DFT results

Q: What does DFT (r2SCAN) give for Nb2FeGa3 in P63/mmc?
A: The net magnetization is 0.00 μB per atom.

Q: What does r2SCAN+U give for monoclinic MgMnV₄O₁₂ in No. 5?
A: The pressure coefficient of the band gap dE_g/dP is -72.6 meV/GPa, the calculated band-gap deformation potential dE_g/d ln V is 4.08 eV, the calculated logarithmic volume derivative of the minimum direct bandgap is 4.18 eV, the volume scaling exponent of the magnetic moment is -0.13 and the hydrostatic bulk modulus is 56.2 GPa.